crystal	method	remark	result
junction between In0.1875Al0.6875Ga0.125P and AlP, strained to In0.1875Al0.6875Ga0.125P (001)	HSE06 + spin-orbit coupling	-	CBO (AlP relative to In0.1875Al0.6875Ga0.125P) -0.226 eV; VBO (In0.1875Al0.6875Ga0.125P relative to AlP) 0.129 eV; calculated energy gap of In0.1875Al0.6875Ga0.125P 2.20 eV; calculated energy gap of AlP 2.10 eV
junction between InP0.8125As0.1875 and In0.9375Ga0.0625As0.75P0.25, strained to InP (110)	HSE06 + spin-orbit coupling	-	CBO (In0.9375Ga0.0625As0.75P0.25 relative to InP0.8125As0.1875) -0.222 eV; VBO (InP0.8125As0.1875 relative to In0.9375Ga0.0625As0.75P0.25) -0.339 eV; calculated energy gap of InP0.8125As0.1875 1.18 eV; calculated energy gap of In0.9375Ga0.0625As0.75P0.25 0.620 eV
junction between SrHfO3 and BiLu0.75Sc0.25O3, strained to BiLu0.75Sc0.25O3 (001)	a dielectric-dependent hybrid + spin-orbit coupling	this method failed a lab check: barrier for electrons	CBO (BiLu0.75Sc0.25O3 relative to SrHfO3) -1.63 eV
In0.0625Al0.25Ga0.6875As/GaAs on GaAs(001)	HSE06 + spin-orbit coupling	-	CBO (GaAs relative to In0.0625Al0.25Ga0.6875As) -0.135 eV; VBO (In0.0625Al0.25Ga0.6875As relative to GaAs) -0.109 eV; calculated energy gap of In0.0625Al0.25Ga0.6875As 1.55 eV; calculated energy gap of GaAs 1.30 eV
junction between Ga0.5In0.5As and Ga0.5625In0.4375As, strained to In0.25Ga0.75As (001)	HSE06 + spin-orbit coupling	-	CBO (Ga0.5625In0.4375As relative to Ga0.5In0.5As) -0.00488 eV; VBO (Ga0.5In0.5As relative to Ga0.5625In0.4375As) 0.0204 eV; calculated energy gap of Ga0.5In0.5As 0.731 eV; calculated energy gap of Ga0.5625In0.4375As 0.747 eV
junction between AlAs and Ga0.875In0.125As, strained to Ga0.875In0.125As (001)	HSE06 + spin-orbit coupling	-	CBO (Ga0.875In0.125As relative to AlAs) -0.310 eV; VBO (AlAs relative to Ga0.875In0.125As) -0.571 eV; calculated energy gap of AlAs 1.93 eV; calculated energy gap of Ga0.875In0.125As 1.05 eV
Si0.34375Ge0.53125Sn0.125/Ge on Si0.34375Ge0.53125Sn0.125(001)	HSE06 + spin-orbit coupling	-	CBO (Ge relative to Si0.34375Ge0.53125Sn0.125) 0.00200 eV; VBO (Si0.34375Ge0.53125Sn0.125 relative to Ge) -0.164 eV; calculated energy gap of Si0.34375Ge0.53125Sn0.125 0.812 eV; calculated energy gap of Ge 0.651 eV
junction between AlSb and In0.625Ga0.375P0.5Sb0.5, strained to GaSb (001)	HSE06 + spin-orbit coupling	-	CBO (In0.625Ga0.375P0.5Sb0.5 relative to AlSb) -0.735 eV; VBO (AlSb relative to In0.625Ga0.375P0.5Sb0.5) -0.0949 eV; calculated energy gap of AlSb 1.46 eV; calculated energy gap of In0.625Ga0.375P0.5Sb0.5 0.627 eV
junction between CdS and ZnTe0.75S0.25, strained to InP (001)	HSE06 + spin-orbit coupling	-	CBO (ZnTe0.75S0.25 relative to CdS) 0.992 eV; VBO (CdS relative to ZnTe0.75S0.25) -1.26 eV; calculated energy gap of CdS 2.09 eV; calculated energy gap of ZnTe0.75S0.25 1.82 eV
GaAs0.5P0.5/In0.4375Al0.1875Ga0.375As on GaAs(001)	HSE06 + spin-orbit coupling	-	CBO (In0.4375Al0.1875Ga0.375As relative to GaAs0.5P0.5) -0.460 eV; VBO (GaAs0.5P0.5 relative to In0.4375Al0.1875Ga0.375As) -0.201 eV; calculated energy gap of GaAs0.5P0.5 1.73 eV; calculated energy gap of In0.4375Al0.1875Ga0.375As 1.07 eV
junction between Ge0.3125Si0.6875 and Ge0.84375Si0.15625, strained to Si (110)	HSE06 + spin-orbit coupling	-	CBO (Ge0.84375Si0.15625 relative to Ge0.3125Si0.6875) 0.0723 eV; VBO (Ge0.3125Si0.6875 relative to Ge0.84375Si0.15625) -0.558 eV; calculated energy gap of Ge0.3125Si0.6875 0.848 eV; calculated energy gap of Ge0.84375Si0.15625 0.362 eV
junction between Si0.84375Ge0.0625Sn0.09375 and Ge0.8125Si0.1875, strained to Si0.75Ge0.25 (110)	HSE06 + spin-orbit coupling	-	CBO (Ge0.8125Si0.1875 relative to Si0.84375Ge0.0625Sn0.09375) 0.287 eV; VBO (Si0.84375Ge0.0625Sn0.09375 relative to Ge0.8125Si0.1875) -0.385 eV; calculated energy gap of Si0.84375Ge0.0625Sn0.09375 0.699 eV; calculated energy gap of Ge0.8125Si0.1875 0.601 eV
junction between Si0.625Ge0.28125Sn0.09375 and Ge0.34375Si0.65625, strained to Si0.75Ge0.25 (001)	HSE06 + spin-orbit coupling	-	CBO (Ge0.34375Si0.65625 relative to Si0.625Ge0.28125Sn0.09375) 0.0437 eV; VBO (Si0.625Ge0.28125Sn0.09375 relative to Ge0.34375Si0.65625) 0.241 eV; calculated energy gap of Si0.625Ge0.28125Sn0.09375 0.712 eV; calculated energy gap of Ge0.34375Si0.65625 0.996 eV
junction between PbSnO3 and SrZrO3, strained to SrZr0.25Sn0.75O3 (001)	a dielectric-dependent hybrid + spin-orbit coupling	this method failed a lab check: barrier for electrons	CBO (SrZrO3 relative to PbSnO3) 1.81 eV
junction between LaLu0.25Ga0.75O3 and Ag0.5K0.5TaO3, strained to BaTiO3 (001)	a dielectric-dependent hybrid + spin-orbit coupling	this method failed a lab check: barrier for electrons	CBO (Ag0.5K0.5TaO3 relative to LaLu0.25Ga0.75O3) -2.39 eV
junction between β-Ga0.5Al1.5O3 and β-Ga1.5Al0.5O3, strained to β-Ga1.5Al0.5O3 (010)	a dielectric-dependent hybrid + spin-orbit coupling	-	CBO (β-Ga1.5Al0.5O3 relative to β-Ga0.5Al1.5O3) -1.01 eV; calculated energy gap of β-Ga0.5Al1.5O3 6.78 eV; calculated energy gap of β-Ga1.5Al0.5O3 5.58 eV